First-principles data

InPb₂Te₂I (Immm, no. 71) by r2SCAN+rVV10 -> density 7.03 g/cm³, cohesive energy 3.02 eV/atom
Mg₂CaSbI₃ (P-3m1, no. 164) by r2SCAN -> density 3.92 g/cm³, energy above competing phases 26 meV/atom, cohesive energy 2.90 eV/atom
Al₃₉Ti₁₉Zr₂ (Pmm2, no. 25) by r2SCAN -> density 3.71 g/cm³, energy above competing phases 19 meV/atom, cohesive energy 4.47 eV/atom, states at Fermi level 0.36 per eV per atom
KCo7AlAs24 (R3) by r2SCAN -> density 6.55 g/cm³, energy above competing phases 66 meV/atom, cohesive energy 3.48 eV/atom, states at Fermi level 0.22 per eV per atom
Ir₃Os₃Re (P6₃/m, no. 176) by r2SCAN -> density 22.37 g/cm³, energy above competing phases 9 meV/atom, cohesive energy 7.71 eV/atom, states at Fermi level 0.70 per eV per atom
HfY₈N₈F₂ (R3m, no. 160) by r2SCAN+rVV10 -> density 6.50 g/cm³, energy above competing phases 26 meV/atom, cohesive energy 6.63 eV/atom, states at Fermi level 0.15 per eV per atom
WTiMgBa₃O₉ (P6₃mc, no. 186) by r2SCAN -> density 6.53 g/cm³, energy above competing phases 10 meV/atom, cohesive energy 6.20 eV/atom
CuAsS₂ (R-3, no. 148) by r2SCAN+rVV10 -> density 4.18 g/cm³, energy above competing phases 109 meV/atom, cohesive energy 3.50 eV/atom
Dy4Sn3O12 (P-1) by r2SCAN -> density 8.01 g/cm³, energy above competing phases 41 meV/atom
PrZnAsO (P4/nmm) by r2SCAN -> density 6.57 g/cm³, energy above competing phases -100 meV/atom
ZrCaRb₂O₄ (Pbcm, no. 57) by r2SCAN+rVV10 -> density 4.78 g/cm³, energy above competing phases -3 meV/atom, cohesive energy 5.50 eV/atom
Be2NiAl2GeO8 (P21/m) by r2SCAN+U -> density 4.59 g/cm³, energy above competing phases 24 meV/atom
NdNaSe₂ (R-3m, no. 166) by r2SCAN+rVV10 -> density 5.02 g/cm³, energy above competing phases -75 meV/atom
δ-VO₅P by r2SCAN -> density 3.01 g/cm³, energy above competing phases 11 meV/atom, cohesive energy 5.60 eV/atom
ZnP₆ON₁₀ (C2/m, no. 12) by r2SCAN+rVV10 -> density 3.68 g/cm³, energy above competing phases -20 meV/atom, cohesive energy 4.79 eV/atom
AlSi₄C₄N (Pmn2₁, no. 31) by r2SCAN -> density 3.23 g/cm³, energy above competing phases 26 meV/atom, cohesive energy 6.29 eV/atom
AuCu₅CsP₂ (P4/nmm, no. 129) by r2SCAN -> density 6.97 g/cm³, energy above competing phases 15 meV/atom, cohesive energy 3.60 eV/atom, states at Fermi level 0.29 per eV per atom
In₁₅BeAs₁₅Se (R3m, no. 160) by HSEsol -> density 5.61 g/cm³, energy above competing phases 109 meV/atom
Si₄Te₅Se₃ (P2₁/c, no. 14) by r2SCAN -> density 3.79 g/cm³, energy above competing phases 5 meV/atom, cohesive energy 3.39 eV/atom
Zn₁₄Zr₅Sr₂Na (R3m, no. 160) by r2SCAN+rVV10 -> density 5.87 g/cm³, energy above competing phases 35 meV/atom, cohesive energy 2.96 eV/atom, states at Fermi level 0.44 per eV per atom
SrSn3F12 (P-1) by r2SCAN -> density 3.98 g/cm³, cohesive energy 4.34 eV/atom
MgSi₄C₃N₂ (I-4m2, no. 119) by r2SCAN+rVV10 -> density 3.21 g/cm³, energy above competing phases 73 meV/atom, cohesive energy 6.07 eV/atom
Be₃Pt₂Ni (P-3m1, no. 164) by r2SCAN -> density 12.50 g/cm³, energy above competing phases 10 meV/atom, cohesive energy 5.25 eV/atom, states at Fermi level 0.32 per eV per atom
Ca₁₁Si₄O₁₉ (Cm, no. 8) by r2SCAN -> density 2.97 g/cm³, energy above competing phases 61 meV/atom, cohesive energy 6.06 eV/atom